| crystal | case | method | result |
|---|---|---|---|
| initially bare Si(100), with buckled dimers (p(2×2)), then modified (added F: 13.5 per nm²) | recoil ejection of SiF3 from the surface, kick along the outward normal to the group SiF3 as a whole, which has 1 Si-Si bond to the surface and whose Si lies 1.24 Å below the highest atom, 1.18 nm² cell at 0 K, one trajectory after a recoil of 4.865 eV | r2SCAN molecular dynamics | SiF3 displacement along the outward normal at t = 264.44 fs 3.52 Å |
| slab of Si0.5Ge0.5(100)-(2×1) with each dimer atom capped by a single H and HF subsequently added at an areal density of 2.4 nm⁻² | recoil ejection of SiF3 from the surface, kick along the outward normal to the group SiF3 as a whole, which has 1 Si-Ge bond to the surface and whose Si lies 1.01 Å below the highest atom, 1.22 nm² cell at 0 K, one trajectory after a recoil of 4.088 eV | r2SCAN molecular dynamics | SiF3 displacement along the outward normal at t = 17.8 fs 0.53 Å; SiF3 displacement along the outward normal at t = 37.3 fs 1.03 Å; SiF3 displacement along the outward normal at t = 59.8 fs 1.51 Å; SiF3 displacement along the outward normal at t = 89.8 fs 2.00 Å; SiF3 displacement along the outward normal at t = 131.8 fs 2.50 Å |